At the B2GP-PLYP-D3(BJ)//ωB97X-D3(BJ) level, gaseous RhF2⁻ (triplet, anion of: rhodium difluoride) (remark: the singlet is spin-contaminated, so the true gap is probably about twice this) shows an electronic energy of the singlet relative to the triplet of 0.59 eV.
According to r2SCAN-D4//ωB97X-D3(BJ), gaseous SO (name: sulfur monoxide) (remark: the singlet is spin-contaminated, so the true gap is probably about twice this) has an electronic energy of the singlet relative to the triplet of 0.36 eV.
According to PBE0-D3(BJ)//ωB97X-D3(BJ), gaseous W(C6H6) (name: (benzene)tungsten) (remark: the singlet is spin-contaminated, so the true gap may differ much; a ground state's spin is unsure) has an electronic energy of the singlet relative to the triplet of 0.14 eV.
At the ωB97M-V//ωB97X-D3(BJ) level, gaseous PtCl4 (name: platinum tetrachloride) (remark: the singlet is spin-contaminated, so the true gap is probably about twice this) shows an electronic energy of the singlet relative to the triplet of 0.11 eV.
According to ωB97M-V//ωB97X-D3(BJ), gaseous WFCl4⁻ (triplet, anion of: tetrachlorofluorotungsten) (remark: the singlet is spin-contaminated, so the true gap is probably about twice this) has an electronic energy of the singlet relative to the triplet of 0.30 eV.
At the ωB97M-V//ωB97X-D3(BJ) level, gaseous WSCl2 (name: dichlorosulfidotungsten) (remark: the singlet is spin-contaminated, so the true gap may differ much; a ground state's spin is unsure) shows an electronic energy of the singlet relative to the triplet of 0.04 eV.
At the ωB97M-V//ωB97X-D3(BJ) level, gaseous TaCl(OMe)⁻ (triplet, anion of: chloro(methoxo)tantalum) (remark: the singlet is spin-contaminated, so the true gap is probably about twice this; a ground state's spin is unsure) shows an electronic energy of the singlet relative to the triplet of 0.32 eV.
At the PBE0-D3(BJ)//ωB97X-D3(BJ) level, gaseous TaClBr2 (name: dibromochlorotantalum) (remark: the singlet is spin-contaminated, so the true gap may differ much; a ground state's spin is unsure) shows an electronic energy of the singlet relative to the triplet of 0.10 eV.
According to PBE0-D3(BJ)//ωB97X-D3(BJ), gaseous Mo(iPrCp)2 (name: bis(isopropylcyclopentadienyl)molybdenum) (remark: the singlet is spin-contaminated, so the true gap is probably about twice this) has an electronic energy of the singlet relative to the triplet of 0.25 eV.
According to B2GP-PLYP-D3(BJ)//ωB97X-D3(BJ), gaseous ReOCl3 (name: trichlorooxorhenium) (remark: the singlet is spin-contaminated, so the true gap is probably about twice this) has an electronic energy of the singlet relative to the triplet of 0.25 eV.
At the PBE0-D3(BJ)//ωB97X-D3(BJ) level, gaseous CrOBr⁺ (triplet, cation of: bromooxochromium) (remark: the singlet is spin-contaminated, so the true gap is probably about twice this; a ground state's spin is unsure) shows an electronic energy of the singlet relative to the triplet of 0.45 eV.
At the PBE0-D3(BJ)//ωB97X-D3(BJ) level, gaseous VO⁻ (triplet, anion of: vanadium monoxide) (remark: the singlet is spin-contaminated, so the true gap is probably about twice this) shows an electronic energy of the singlet relative to the triplet of 0.38 eV.
According to PBE0-D3(BJ)//ωB97X-D3(BJ), gaseous AuI2⁺ (triplet, cation of: gold diiodide) (remark: the singlet is spin-contaminated, so the true gap is probably about twice this; a ground state's spin is unsure) has an electronic energy of the singlet relative to the triplet of 0.05 eV.
At the ωB97M-V//ωB97X-D3(BJ) level, gaseous WSCl3⁻ (triplet, anion of: trichlorosulfidotungsten) (remark: the singlet is spin-contaminated, so the true gap is probably about twice this) shows an electronic energy of the singlet relative to the triplet of 0.28 eV.
At the B2GP-PLYP-D3(BJ)//ωB97X-D3(BJ) level, gaseous PtS (name: platinum monosulfide) (remark: the singlet is spin-contaminated, so the true gap is probably about twice this) shows an electronic energy of the singlet relative to the triplet of 0.24 eV.
According to PBE0-D3(BJ)//ωB97X-D3(BJ), gaseous Si2 (name: disilicon) (remark: the singlet is spin-contaminated, so the true gap is probably about twice this) has an electronic energy of the singlet relative to the triplet of 0.20 eV.
At the ωB97M-V//ωB97X-D3(BJ) level, gaseous TiCl(NH3)⁺ (triplet, cation of: amminechlorotitanium) (remark: the singlet is spin-contaminated, so the true gap is probably about twice this) shows an electronic energy of the singlet relative to the triplet of 0.38 eV.
At the ωB97M-V//ωB97X-D3(BJ) level, gaseous MoCpBr (name: bromo(cyclopentadienyl)molybdenum) (remark: the singlet is spin-contaminated, so the true gap is probably about twice this) shows an electronic energy of the singlet relative to the triplet of 0.23 eV.
At the B2GP-PLYP-D3(BJ)//ωB97X-D3(BJ) level, gaseous TiClBr2⁻ (triplet, anion of: dibromochlorotitanium) (remark: the singlet is spin-contaminated, so the true gap is probably about twice this) shows an electronic energy of the singlet relative to the triplet of 0.34 eV.
At the r2SCAN-D4//ωB97X-D3(BJ) level, gaseous IrH2F2⁺ (triplet, rearranged, cation of: difluorodihydridoiridium) (remark: the singlet is spin-contaminated, so the true gap is probably about twice this) shows an electronic energy of the singlet relative to the triplet of 0.20 eV.
At the PBE0-D3(BJ)//ωB97X-D3(BJ) level, gaseous ZrI⁻ (triplet, anion of: zirconium monoiodide) (remark: the singlet is spin-contaminated, so the true gap is probably about twice this) shows an electronic energy of the singlet relative to the triplet of 0.28 eV.
At the r2SCAN-D4//ωB97X-D3(BJ) level, gaseous Sb(SiMe3) (name: (trimethylsilyl)antimony) (remark: the singlet is spin-contaminated, so the true gap is probably about twice this) shows an electronic energy of the singlet relative to the triplet of 0.27 eV.
At the ωB97M-V//ωB97X-D3(BJ) level, gaseous Fe(CO)3(SMe2) (name: tricarbonyl(dimethyl sulfide)iron) (remark: a ground state's spin is unsure) shows an electronic energy of the singlet relative to the triplet of 0.40 eV.
At the B2GP-PLYP-D3(BJ)//ωB97X-D3(BJ) level, gaseous NiCl⁻ (triplet, anion of: nickel monochloride) (remark: the singlet is spin-contaminated, so the true gap is probably about twice this; a ground state's spin is unsure) shows an electronic energy of the singlet relative to the triplet of -0.49 eV.